Simulation summary

MnSe (manganese selenide) (space group P6_3/mmc) by PBEsol (remark: not the ground state; doubtful) => lattice constant c 5.627 Å, mean distance to the nearest neighbour 2.584 Å
intermetallic Y2CuGa8 (space group P4/mmm), +0.5% strain applied along the [100] axis by r2SCAN => lattice constant c 10.89 Å, density 6.564 g/cm³, mean distance to the nearest neighbour 2.755 Å, shortest distance from Cu to its first shell of neighbours 2.520 Å, longest distance from Cu to its first shell of neighbours 2.530 Å, mean transverse strain -0.122 %
AsClCu2 (space group P3m1) by PBE (remark: doubtful) => lattice constant c 7.236 Å
intermetallic TaNbCo6 (space group P-6m2), +0.75% strain applied along the [11-20] axis by PBE => lattice constant c 4.139 Å, density 10.85 g/cm³, mean distance to the nearest neighbour 2.482 Å, shortest distance from Ta to its first shell of neighbours 2.582 Å, longest distance from Ta to its first shell of neighbours 2.602 Å, mean transverse strain -0.204 %